Simulation summary

| Formula | Symmetry | Case | Theory | Remark | Result |
|---|---|---|---|---|---|
| monoclinic hafnia | - | W<sub>i</sub> defect, charge -1, spin 1/2, about C1 symmetry, nucleus: O with 3 Hf at 2.13 to 2.21 Å and 1 W at 2.14 Å, 2.14 Å from the atom with the most spin | DD-PBE0 on HSE06 geometries | - | a<sub>iso</sub>(¹⁷O) 0.03 MHz; axial component of the ¹⁷O hyperfine tensor, (A∥ − A<sub>iso</sub>)/2 -3.84 MHz; spin-up minus spin-down electron count in the atom's Voronoi cell 0.033 electrons |
| anatase titanium dioxide | I4<sub>1</sub>/amd, No. 141 | Cu<sub>Ti</sub> defect, charge 0, spin 3/2, about C2v symmetry, nucleus: O with 2 Ti at 1.90 to 1.94 Å and 1 Cu at 1.99 Å, 1.99 Å from the atom with the most spin, mean of 2 alike | r2SCAN on HSE06 geometries | a lower, rearranged state exists; in a test radical the isotropic part was over 25% off the all-electron value | a<sub>iso</sub>(¹⁷O) -21.7 MHz; axial component of the ¹⁷O hyperfine tensor, (A∥ − A<sub>iso</sub>)/2 -6.71 MHz |
| IGZO | P2/m, No. 10 | Zn<sub>Ga</sub>–Zn<sub>Ga</sub> complex, Ga and Zn ordered in rows, charge 0, spin 1, about C2h symmetry, nucleus: O with 1 Ga at 1.88 Å and 3 Zn at 1.95 to 2.20 Å, 2.8 Å from the atom with the most spin, mean of 4 alike | PBEsol on HSE06 geometries | a mean over unlike nuclei or directions; not a gapped ground state in this method | a<sub>iso</sub>(¹⁷O) 0.05 MHz; axial component of the ¹⁷O hyperfine tensor, (A∥ − A<sub>iso</sub>)/2 -0.30 MHz; ¹⁷O quadrupolar coupling constant C<sub>Q</sub> 3.12 MHz; spin-up minus spin-down electron count in the atom's Voronoi cell 0.043 electrons |
| α-aluminum oxide | R-3c, No. 167 | Mg<sub>Al</sub> defect, charge +1, spin 1, about C1 symmetry, nucleus: O with 4 Al at 1.88 to 2.04 Å, 6.87 Å from the atom with the most spin | DD-PBE0 on HSE06 geometries | - | a<sub>iso</sub>(¹⁷O) -12.7 MHz; axial component of the ¹⁷O hyperfine tensor, (A∥ − A<sub>iso</sub>)/2 -13.9 MHz; ¹⁷O quadrupolar coupling constant C<sub>Q</sub> -1.06 MHz; spin-up minus spin-down electron count in the atom's Voronoi cell 0.158 electrons |
| zinc oxide | - | V<sub>O</sub>–V<sub>O</sub> complex, charge +1, spin 1/2, about C1 symmetry, nucleus: O with 4 Zn at 1.93 to 2.00 Å, 3.8 Å from the atom with the most spin | DD-PBE0 on HSE06 geometries | this charge is never the stable one | a<sub>iso</sub>(¹⁷O) -18.0 MHz; axial component of the ¹⁷O hyperfine tensor, (A∥ − A<sub>iso</sub>)/2 -3.58 MHz; ¹⁷O quadrupolar coupling constant C<sub>Q</sub> -0.84 MHz; spin-up minus spin-down electron count in the atom's Voronoi cell 0.024 electrons |
| α-quartz silica | - | Ge<sub>Si</sub>–V<sub>O</sub> complex, charge -1, spin 1/2, about C1 symmetry, nucleus: O with 2 Si at 1.60 to 1.64 Å, 3.71 Å from the atom with the most spin | HSE06 | a lower, rearranged state exists | a<sub>iso</sub>(¹⁷O) -64.5 MHz; axial component of the ¹⁷O hyperfine tensor, (A∥ − A<sub>iso</sub>)/2 -9.41 MHz; ¹⁷O quadrupolar coupling constant C<sub>Q</sub> -4.71 MHz; asymmetry parameter of the electric-field-gradient (EFG) tensor 0.39; spin-up minus spin-down electron count in the atom's Voronoi cell 0.062 electrons; spin-up minus spin-down s occupation in the atom's PAW sphere 0.007 electrons |
| monoclinic ZrO2 | P21/c | interstitial N, charge -2, spin 1/2, about C1 symmetry, nucleus: O with 4 Zr at 2.11 to 2.27 Å, 2.67 Å from the atom with the most spin | r2SCAN on HSE06 geometries | this charge is never the stable one; in a test radical the isotropic part was over 25% off the all-electron value | a<sub>iso</sub>(¹⁷O) -10.9 MHz; axial component of the ¹⁷O hyperfine tensor, (A∥ − A<sub>iso</sub>)/2 -2.54 MHz |
| HfSiO4 | I41/amd | N on O's site next to a vacancy of O, charge 0, spin 1/2, about Cs symmetry, nucleus: O with 1 Si at 1.64 Å and 2 Hf at 2.11 to 2.24 Å, 1.64 Å from the atom with the most spin, mean of 2 alike | r2SCAN on HSE06 geometries | this charge is never the stable one; in a test radical the isotropic part was over 25% off the all-electron value | a<sub>iso</sub>(¹⁷O) -27.4 MHz; axial component of the ¹⁷O hyperfine tensor, (A∥ − A<sub>iso</sub>)/2 -7.15 MHz |
| c-indium(III) oxide | - | Mg<sub>In</sub> defect, charge 0, spin 1/2, on the In site with 6 O at a mean 2.19 Å, about C2 symmetry, nucleus: O with 1 Mg at 2.09 Å and 3 In at 2.22 to 2.49 Å, with the most spin, mean of 2 alike | HSE06 | a lower, rearranged state exists | a<sub>iso</sub>(¹⁷O) -56.0 MHz; axial component of the ¹⁷O hyperfine tensor, (A∥ − A<sub>iso</sub>)/2 -73.2 MHz; ¹⁷O quadrupolar coupling constant C<sub>Q</sub> -7.44 MHz; asymmetry parameter of the electric-field-gradient (EFG) tensor 0.27; spin-up minus spin-down electron count in the atom's Voronoi cell 0.468 electrons; spin-up minus spin-down s occupation in the atom's PAW sphere 0.011 electrons |
| 4H-silicon carbide | - | V<sub>Si</sub>–O<sub>i</sub> complex, 4H polytype, charge +1, spin 1/2, on the hexagonal site of Si, about Cs symmetry, nucleus: O with 3 C at 1.65 to 1.66 Å, part of the defect, 2.6 Å from the atom with the most spin | DD-PBE0 on HSE06 geometries | a lower, rearranged state exists | a<sub>iso</sub>(¹⁷O) -88.6 MHz; axial component of the ¹⁷O hyperfine tensor, (A∥ − A<sub>iso</sub>)/2 -3.72 MHz; ¹⁷O quadrupolar coupling constant C<sub>Q</sub> 14.6 MHz; spin-up minus spin-down electron count in the atom's Voronoi cell 0.043 electrons |
| monoclinic gallium(III) oxide | - | F<sub>O</sub>–V<sub>Ga</sub> complex, charge 0, spin 1, on the Ga site with 4 O at a mean 1.84 Å and the O site with 3 Ga at a mean 1.91 Å, about C1 symmetry, nucleus: O with 2 Ga at 1.98 Å, with the most spin | PBEsol on HSE06 geometries | - | a<sub>iso</sub>(¹⁷O) -12.9 MHz; axial component of the ¹⁷O hyperfine tensor, (A∥ − A<sub>iso</sub>)/2 -56.1 MHz; ¹⁷O quadrupolar coupling constant C<sub>Q</sub> -11.2 MHz; spin-up minus spin-down electron count in the atom's Voronoi cell 0.787 electrons |
| α-quartz germania | P3<sub>1</sub>21, No. 152 | B<sub>Ge</sub> defect, charge +1, spin 1, about C1 symmetry, nucleus: O with 1 B at 1.44 Å and 1 Ge at 1.81 Å, 2.41 Å from the atom with the most spin | DD-PBE0 on HSE06 geometries | a lower, rearranged state exists | a<sub>iso</sub>(¹⁷O) -20.7 MHz; axial component of the ¹⁷O hyperfine tensor, (A∥ − A<sub>iso</sub>)/2 -26.9 MHz; spin-up minus spin-down electron count in the atom's Voronoi cell 0.418 electrons |